DFT results

compound, symmetry, functional, result
Co₃Cu, P4/mmm, PET-OMat-S (machine-learned potential), B0 171 GPa
SrAgSeF, P4/nmm, HSE06@PBE, computed Eg 1.97 eV